First-principles data

r²SCAN gives C on Ga's site with added H near the interface of Al2O3 on cation-terminated In0.5Ga0.5As(001) (2.9 Å into the In0.5Ga0.5As from interface 1, the upper cation-terminated (001) face of In0.5Ga0.5As against Al2O3) (remark: one site in one model; shallow levels aren't counted; includes a wider rearrangement of the stack; the defect moves or rebonds away from this site) a charge state stable throughout the band gap of In0.5Ga0.5As of 0.00 e.